First-principles data

formula; symmetry; case; method; remark; result
MnHg7S8; P-4m2, #115; two solute atoms far from each other; WC; -; "net spin moment of the cell 9.926 μB; largest spin moment on one atom 4.191 μB"
Cd2GeSe4; I-4, #82; neutral Cd antisite on the Ge site, supercell of 35 atoms; DFT-PBEsol; doubtful: the moment doesn't fit the electron count, so bands are partly filled on this k-mesh; "net spin moment of the cell 0.525 μB; largest spin moment on one atom 0.050 μB"
orthorhombic BaSi2; -; Ti on the Si site (site 2 of 3), substituted fraction x = 1/16; DFT-PBEsol; doubtful: the moment doesn't fit the electron count, so bands are partly filled on this k-mesh; "net spin moment of the cell 1.5 μB; largest spin moment on one atom 0.836 μB"
ZrVO4; C2/m, #12; neutral interstitial Ar atom, supercell of 36 atoms; DFT-r2SCAN; -; "net spin moment of the cell 6 μB; largest spin moment on one atom 0.799 μB"
Rb5SrK2Zn4Ge4; Cm, #8; two solute atoms far from each other; HSE12s; doubtful; net spin moment of the cell 0.000 μB
UMnO4; Imma, #74; neutral Mn-site vacancy, supercell of 24 atoms; PBEsol+U+SOC; -; "net spin moment of the cell 12.96 μB; largest spin moment on one atom 4.194 μB; largest orbital moment on one atom, in size 0.151 μB"
CaGe2O5; Pbam; B substituting for Ge (5-fold site), 1 in 8; r2SCAN+rVV10; -; "net spin moment of the cell 1 μB; largest spin moment on one atom 0.449 μB"
B-Ta2O5; -; Na on the Ta site, substituted fraction x = 1/8; DFT-r2SCAN; -; "net spin moment of the cell 4 μB; largest spin moment on one atom 1.255 μB"